Computed values

dissociative electron attachment to gas-phase OsOCl₄ yielding Cl⁻ and OsOCl₃ by CCSD(T)//ωB97X-D3(BJ) (remark: not checked against measurements; some of this molecule's thresholds have a large triples correction) -> thermochemical threshold energy at 0 K -1.15 eV
amorphous In-Ga-Zn oxide (In:Ga:Zn = 2:1:2), O atom (bonded to 1 In and 3 Zn at 1.93 to 2.21 Å), defect-free, quenched sample 5 by LAK on r2SCAN geometries (remark: such values missed their lab check; a learned potential made the glass) -> quadrupole coupling C_Q of ¹⁷O 1.68 MHz
wurtzite gallium mononitride, Mn_Ga–Al_Ga, charge +1, spin 3/2, about C1 symmetry, nucleus: Ga with 4 N at 1.94 to 2.00 Å, 3.2 Å from the atom with the most spin by DFT-HSE06 (remark: the isotropic part lacks core polarization) -> isotropic ⁶⁹Ga hyperfine coupling a 26.4 MHz, axial ⁶⁹Ga hyperfine coupling b (A∥ = a + 2b) 1.37 MHz
the aqueous cleavage of the W-O bond of WO2(OH)-OWO2OH (a cluster model of WO3) by NH3, 3 further explicit waters, etchant at 1 mol/L, a path on which the metal first binds the new group by ωB97M-V/C-PCM//B3LYP-D4 (remark: this method missed its lab check; includes the metal's uptake of water; the metal may hold too few waters; forms with a further bridge, which can be much lower, were left out) -> Gibbs energy of the reactant complex relative to the separated reactants (25 °C) -95.1 kJ/mol, Gibbs energy of the first transition state relative to the separated reactants (W-N forms, 25 °C) -41.9 kJ/mol, Gibbs energy of the intermediate relative to the separated reactants (with the bond whole and a new group other than water on the metal, 25 °C) -96.6 kJ/mol, Gibbs energy of the second transition state relative to the separated reactants (W-O breaks, 25 °C) -64.0 kJ/mol, Gibbs energy of the product complex relative to the separated reactants (25 °C) -75.5 kJ/mol
hydroxylated monoclinic HfO₂(1̄11) slab carrying 2.3 bridging and 2.3 terminal OH groups per square nanometer, band of the Hf-O stretch of OH bonded to Hf (one mode per cell) at the reacting site before the step O-H* + Si(nPr)Cl3 → O-Si(nPr)Cl2* + HCl, simulation cell of 1.3 nm² by r2SCAN+rVV10 (remark: such values missed their lab check in r2SCAN+rVV10; less sure, as it couples to atoms that were held) -> harmonic wavenumber 540 cm-1
Σ3 (111)[11̄0] symmetric tilt CSL boundary in CsCl-type RhAl with Rh substituted by Zn, 0.61 nm² per solute atom by DFT-PBEsol (remark: not checked against measurements; the fracture surfaces are metastable) -> Rice-Wang change in the work of separation per solute atom (negative if embrittling) (solute at its most stable site on either fracture surface) -1.23 eV
the gas-phase ion-pair formation e⁻ + Si(SiMe3)F3 → SiF3⁻ + SiMe3⁺ + e⁻ by CCSD(T)//ωB97X-D3(BJ) (remark: not checked against measurements) -> thermochemical threshold energy at 0 K 7.64 eV
vacancy on the Ga site near the interface of Al₂SiO₅ and GaN (0001), interface 1: Ga-polar GaN(0001) against Al₂SiO₅, site 3.5 Å into GaN with 4 N neighbours by DFT-HSE06 (remark: one site in one model; the defect moves or rebonds away from this site; includes a wider rearrangement of the stack; not converged with the cell's size; an unsure charge correction; this method missed its lab check) -> effective correlation energy U (charge +3) 0.82 eV
α-quartz silicon(IV) oxide, Mg_Si–Hf_Si, charge -1, spin 1/2, about C1 symmetry, nucleus: Si with 4 O at 1.58 to 1.62 Å, 4.99 Å from the atom with the most spin by r2SCAN on HSE06 geometries (remark: HSE06, which gave the structure, may spread the hole too far; the isotropic part lacks core polarization) -> isotropic ²⁹Si hyperfine coupling a -0.62 MHz, axial ²⁹Si hyperfine coupling b (A∥ = a + 2b) -0.25 MHz
α-Ga2O3 (R-3c) with H on 2.08% of the O sites (1.3×10²¹ cm⁻³), periodic array of neutral dopants, at the undoped r2SCAN lattice by DFT-r2SCAN (remark: not checked against measurements) -> mean linear lattice strain if the cell were freed 0.265 %, lattice strain along c if the cell were freed 0.228 %, lattice strain perpendicular to c if the cell were freed 0.284 %, linear lattice strain per dopant density 2.05 Å³, calculated change in the band gap from the dopants' lattice strain alone -0.090 eV
gas-phase reaction SiHI₂CH₃ + HI → SiHI₃ + CH₄ by transition-state theory with Eckart tunneling on ωB97M-V//ωB97X-D3(BJ) (remark: this method missed its lab check on rates) -> log10 of the rate constant in cm³ molecule⁻¹ s⁻¹ (100 °C, high-pressure limit) -40.8, log10 of the rate constant in cm³ molecule⁻¹ s⁻¹ (200 °C, high-pressure limit) -35.1, log10 of the rate constant in cm³ molecule⁻¹ s⁻¹ (300 °C, high-pressure limit) -31.3, log10 of the rate constant in cm³ molecule⁻¹ s⁻¹ (400 °C, high-pressure limit) -28.6
HfO₂:(Si,Ti) in the polar Pca2₁ phase, on 6.25% and 6.25% of cation sites respectively, stress-free, single Hf₂₈Si₂Ti₂O₆₄ special quasirandom structure, collective polarization reversal through the nonpolar tetragonal intermediate by r2SCAN+rVV10 (remark: not checked against measurements; the polar phase is strongly distorted; the tetragonal structure is distorted) -> switching barrier 25.8 meV per formula unit, energy of the reversed state relative to the start, with the dopants left in place 18.5 meV per formula unit, spontaneous polarization (half the charge switched along c) 33.7 μC/cm²
hydroxylated anatase TiO₂(001) surface (4.7 terminal OH/nm²), C atom (in C4H10AlO; bonded to H, O and 2 C) of the adsorbed product of the step O-H* + AlMe2(OiPr) → O-AlMe(OiPr)* + CH4, surface coverage 0.78 nm⁻² by r2SCAN ΔSCF on r2SCAN+rVV10 geometries (remark: its lab check passed, but had no case like this; the real surface's full reconstruction is left out; the product may have lower forms) -> core-level C 1s binding energy (from the vacuum level of the adsorbate-free surface, calibrated to one measured line) 291.66 eV
hydroxylated rutile SnO2(110), with 4.7 terminal OH and 4.7 bridging OH per nm², ordered monolayer of the aminosilane C8H21NSi (O-H* + R-SiMe2(NMe2) → O-SiMe2R* + HNMe2, R = butyl), 2.33 × 10¹⁴ molecules/cm², 1 per cell by BEEF-vdW on rev-vdW-DF2 geometries (remark: this kind of calculation missed its lab check; sensitive to the slab's thickness; such changes were mostly too negative) -> change in work function on coating (the step in the vacuum level, with no band bending) -0.17 eV
layer of (100)-oriented o-Hf₀.₅Zr₀.₅O₂ with an amorphous SiO₂ underlayer, Zr atom (bonded to 1 N at 2.02 Å and 7 O at 2.12 to 2.54 Å; bonded to the added N; 1.4 Å into the orthorhombic Hf0.5Zr0.5O2 from the interface) at an O vacancy with added N (charge +1; 0.6 Å into the orthorhombic Hf0.5Zr0.5O2 from the interface) in a stack by r2SCAN ΔSCF on HSE06 geometries (remark: atoms' shifts narrowly missed their lab check; one small model of the interface; the alloy is an ordered stand-in; includes a wider rearrangement of the stack) -> core-level Zr 3d binding-energy shift (relative to the mean line inside the orthorhombic Hf0.5Zr0.5O2 without the defect) -0.28 eV
gaseous GaCl2(OSiH3), name: dichloro(siloxo)gallium by binary-encounter-Bethe (BEB) theory on G0W0 levels//ωB97X-D3(BJ) (remark: not checked against measurements) -> total electron-impact ionization cross section at 100 eV 14.1 Å², total electron-impact ionization cross section at 200 eV 11.4 Å², total electron-impact ionization cross section at 500 eV 6.91 Å², total electron-impact ionization cross section at 1000 eV 4.29 Å²
lone Ru adatom on biaxially stretched single-layer WSe₂ (3% tensile strain) by DFT-PBEsol (remark: the same calculation in r2SCAN+rVV10 missed its lab check on metal adatoms) -> adsorption energy from the free atom (negative if bound) -3.232 eV
m-phase HfO₂(001) on an amorphous SiO₂ layer, O vacancy (charge +2; 3.5 Å into the monoclinic HfO2 from the interface; nearest its centre are O at 0.4 Å, Hf at 2.0 Å and Hf at 2.1 Å) in a stack by PBEsol on HSE06 geometries (remark: atoms' shifts narrowly missed their lab check; one small model of the interface; atoms move off their sites; the defect has rebonded away from its first site) -> initial-state O 1s binding-energy shift caused by the defect (one atom 3.2 Å from the defect's centre) 0.41 eV, initial-state O 1s binding-energy shift caused by the defect (mean over 2 atoms 3.7 Å from the defect's centre) 0.43 eV, initial-state Hf 4f binding-energy shift caused by the defect (one atom 3.7 Å from the defect's centre, the lower in value of 2 sorts there) 0.35 eV, initial-state Hf 4f binding-energy shift caused by the defect (one atom 3.7 Å from the defect's centre, the higher in value of 2 sorts there) 0.57 eV
N/Si(100), coverage 13.5 N nm⁻², adsorbed on the clean p(2×2) buckled-dimer reconstruction, cell area 1.18 nm² by HSE06//r2SCAN+rVV10 (remark: a rebuilt layer, which a real surface needn't reach; r2SCAN+rVV10 missed its lab check on level shifts) -> highest occupied level of the slab's upper half (relative to vacuum) -5.30 eV, lowest unoccupied level of the slab's upper half (relative to vacuum) -3.38 eV
reaction CH4* → CH3* + H* on Si-terminated IrSi(011) (axes b < a < c) precovered with 8.9 CH3 per nm², A = 1.57 nm² by harmonic transition-state theory on RPBE//rev-vdW-DF2 (remark: the layer rearranges into a lower form than its reference; the layer has a lower arrangement that the search missed; counts from the reactant's rearranged layer; the top may be too high, as its layer is in a higher form than the reactant's) -> log10 of the forward rate constant in s⁻¹ (200 °C) -18.5, log10 of the forward rate constant in s⁻¹ (300 °C) -13.7, log10 of the forward rate constant in s⁻¹ (400 °C) -10.3
MoCl5 adsorbed on fluorinated bixbyite Y2O3(111), with 3.1 bridging F per nm², coverage 0.52 per nm², intact by r2SCAN+rVV10 -> deformation energy of the surface 2.05 eV, deformation energy of the adsorbate 1.82 eV, interaction energy of the deformed adsorbate and surface -7.20 eV, nonlocal dispersion term of the adsorption energy -0.56 eV, zero-point energy change on adsorption 0.03 eV, highest harmonic wavenumber of the adsorbate 700 cm-1
elementary step Si₃H₈* → SiH₃SiH₂SiH₂* + H* on tetragonal MoSi₂(112) (Si termination) with CO pre-adsorbed at 9.7 per nm², A = 1.24 nm² by harmonic transition-state theory on RPBE//rev-vdW-DF2 (remark: the layer has a lower arrangement that the search missed; the surface itself rearranges; counts from the reactant's rearranged layer; the top may be too high, as its layer is in a higher form than the reactant's; may include a further rebuilding of the surface; any barrier to entering the layer is left out) -> log10 of the reaction probability per collision from the gas (300 °C, if the layer doesn't block it) -27.3
bixbyite In2O3 (Ia-3), Ir on In's site, on the In site with 6 O neighbours at a mean 2.18 Å, net spin 1 μB at charge +1 and 0 μB at charge 0 by DFT-r2SCAN (remark: the host also self-traps holes; such energies were too low in their lab check) -> vertical emission energy if radiative (hole capture at charge 0) 0.95 eV
the aqueous cleavage of the Hf-O bond of Hf(OH)F2-OHf(OH)3 (a cluster model of HfO2) by H3PO4, 3 further explicit waters, etchant at 1 mol/L, a second alternative to the lowest path found, a path on which the metal first binds the new group by ωB97M-V/C-PCM//B3LYP-D4 (remark: this method missed its lab check; rough, as a constrained structure stands in for a saddle; the metal has fewer neighbors than in many solids, so may react far more easily than its film; the metal may hold too few waters; ωB97M-V's barriers on metals are below measured ones; forms with a further bridge, which can be much lower, were left out) -> Gibbs energy barrier at 25 °C (largest rise from the reactants or any minimum reached first) 94.3 kJ/mol
N adatom on Rh(100) by optB88-vdW//rev-vdW-DF2 (remark: the same calculation in rev-vdW-DF2 missed its lab check) -> formation energy (against NH3(g) and H2(g)) 0.27 eV
ligand-transfer intermediate in the gas-phase reaction NbI₅ + Al(C₂H₅)₃ → Nb(C₂H₅)I₄ + Al(C₂H₅)₂I, singlet state, after bond formation but before bond cleavage by ωB97X-D3(BJ) -> Nb-I distance (bond that the reaction breaks) 2.84 Å, Nb-I Mayer bond order (bond that the reaction breaks) 0.79, Al-C distance (bond that the reaction breaks) 2.13 Å, Al-C Mayer bond order (bond that the reaction breaks) 0.51, Nb-C distance (bond that the reaction forms) 2.43 Å, Nb-C Mayer bond order (bond that the reaction forms) 0.61
amorphous In-Ga-Zn oxide (In:Ga:Zn = 1:1:2), O atom (neighbours Ga at 1.76 Å (which has 3 O), Zn at 1.97 Å (4 O), Zn at 2.02 Å (5 O); 2.72 Å from the defect) at an O vacancy holding one H (charge +1; as H on metal; the missing O was bonded to 2 Ga and 1 Zn; nearest metals Ga at 1.7 Å, Zn at 2.1 Å, Ga at 2.4 Å, Zn at 3.5 Å and Zn at 3.6 Å) by HSE06 ΔSCF on r2SCAN geometries (remark: not checked against measurements; a learned potential made the glass; without the cell's charged background, about 0.2 eV higher per unit of positive charge) -> core-level O 1s binding-energy shift (relative to its element's mean in the defect-free film) 0.12 eV
non-crystalline InGaZnO₄ formed by cooling at 3 kelvin per picosecond, O atom (neighbours Zn at 1.86 Å (which has 4 O), Ga at 1.88 Å (4 O), Ga at 2.00 Å (5 O); 3.58 Å from the defect) at an O vacancy with one H 2.3 Å away (charge -1; as H on metal; the missing O was bonded to 2 In and 1 Ga; the metals nearest to the vacant site are Ga at 1.4 Å, In at 1.8 Å, In at 2.2 Å, Ga at 3.3 Å and Zn at 3.5 Å) by DFT-r2SCAN (remark: such values missed their lab check; a learned potential made the glass; metals trap two of the electrons, and in HSE06 such forms are almost never as stable as charge +1) -> quadrupole coupling C_Q of ¹⁷O 3.15 MHz, field-gradient asymmetry η 0.28
a-ZrO₂-coated a-Al₂O₃, O atom (bonded to 3 Zr at 2.00 to 2.10 Å; 2.5 Å from the defect's centre; 1.5 Å into the amorphous ZrO2 from the interface) at an O vacancy (charge 0; 1.9 Å into the amorphous ZrO2 from the interface) in a stack by HSE06 ΔSCF (remark: atoms' shifts narrowly missed their lab check; one small model of the interface) -> core-level O 1s binding-energy shift (relative to the same atom without the defect) -0.07 eV
wurtzite-structure GaN with 25% of its cation sites occupied by Cr, cell relaxed to zero stress, single Ga₃₆Cr₁₂N₄₈ SQS, all units switched together via the layered hexagonal phase by HSE06 on r2SCAN+rVV10 geometries (remark: not checked against measurements; a structure has almost no gap, so the k-mesh may be too coarse; an electronic state is unsure) -> switching barrier 246.0 meV per formula unit
diffusion of Al along the (101̄2)[12̄10] symmetric tilt GB in hcp Ru by DFT-PBEsol (remark: the same calculation in r2SCAN missed its lab check; may depend on the cell's width) -> migration barrier of the Al interstitial or interstitialcy (along [10-1-1]) 1.67 eV
clean hexagonal La₂O₃(0001) surface, reaction La* + 3 HCl(g) + TMEDA(g) → La vacancy holding 3 H + LaCl3(TMEDA)(g) (TMEDA = tetramethylethylenediamine) at a top La atom (originally bonded to 6 O), cell area 1.20 nm² by ωB97M-V//r2SCAN+rVV10 (remark: not checked against measurements) -> overall reaction energy per atom removed -3.23 eV